DFT results

zinc blende AlAs, C on the As site, in the q = -1 charge state / PBEsol / distance from C to Al (the 4 nearest Al) 2.02 Å / stretching force constant between C and Al (the 4 nearest Al) 6.7 eV/Å²
α-Al2O3 [#167], C on the O site, q = -1, 1 unpaired spin / PBEsol / distance from C to Al (the 2 nearest Al) 1.88 Å / stretching force constant between C and Al (the 2 nearest Al) 14.3 eV/Å² / distance from C to Al (the 3rd to 4th nearest Al) 1.97 Å / stretching force constant between C and Al (the 3rd to 4th nearest Al) 8.1 eV/Å²
w-AlN, C on the N site, in the q = -1 charge state / r²SCAN / distance from C to Al (the 3 nearest Al) 1.88 Å / stretching force constant between C and Al (the 3 nearest Al) 13.7 eV/Å² / distance from C to Al (the 4th nearest Al) 1.91 Å / stretching force constant between C and Al (the 4th nearest Al) 12.2 eV/Å²